DFT results

Formula  Symmetry  System  Theory  Calculated smallest valence-to-conduction band gap at the same k-point [eV]
monoclinic GaCuCl$_{4}$  P2/m  -  PBE+D3(BJ)  0.671
trigonal Al$_{2}$InN$_{3}$  P3m1  constrained to the GaAl$_{2}$N$_{3}$ lattice  GW (G0W0@PBE)  2.685
orthorhombic Sn$_{2}$HfBa$_{3}$O$_{9}$  Cmmm  -  revPBE  2.112
moschelite (HgI)  I4/mmm  -0.75% [100] uniaxial strain  BLYP+D3(BJ)  1.323
rhombohedral ordered Mg$_{0.5}$Hg$_{0.5}$S  R3m  ε$_{biax}$ = -3.6% in the (0001) plane, all other strains zero  HSE06@PBE  1.899
cubic BSb  -  -  r2SCAN+rVV10  2.908
monoclinic Ga$_{3}$P$_{2}$N  Cc  -0.8% [010] uniaxial strain  HSE06@PBE  1.756
rhombohedral HfSc$_{2}$BaO$_{6}$  R32  -  DFT (PBE)  2.908